Simulation summary

- baddeleyite (ZrO₂), Mg-Hf pair (MgZr–HfZr), charge -1, spin 1/2, about C1 symmetry, nucleus: O with 3 Zr at 2.03 to 2.18 Å, 2.87 Å from the atom with the most spin: DD-PBE0 on HSE06 geometries (remark: this charge is never the stable one) ¹⁷O A_iso -4.69 MHz, anisotropic ¹⁷O hyperfine coupling constant b (A∥ = a + 2b) -5.67 MHz, e²qQ/h for ¹⁷O -0.98 MHz, Voronoi spin population of the atom 0.032 electrons
- monoclinic HfO₂, S-Mg pair (SO–MgHf), charge -1, spin 1/2, on the O site with 3 Hf at a mean 2.08 Å, about C1 symmetry, nucleus: O with 4 Hf at 2.14 to 2.23 Å, 2.9 Å from the atom with the most spin: r2SCAN on HSE06 geometries (remark: this charge is never the stable one; in a test radical the isotropic part was over 25% off the all-electron value) ¹⁷O A_iso -11.9 MHz, anisotropic ¹⁷O hyperfine coupling constant b (A∥ = a + 2b) -5.33 MHz